* wurtzite ZnO in P63mc, S on O's site, charge +1, spin 1/2, about C1 symmetry, nucleus: Zn with 3 O at 1.95 to 1.96 Å and 1 S at 2.27 Å, 2.27 Å from the atom with the most spin: r2SCAN on HSE06 geometries (remark: this charge is never the stable one; not fully relaxed; probably depends on the cell's size; sensitive to the k-mesh; the isotropic part lacks core polarization) isotropic part of the zinc-67 hyperfine coupling -5.87 MHz, axial hyperfine parameter b(⁶⁷Zn) (where A∥ = a + 2b) -0.91 MHz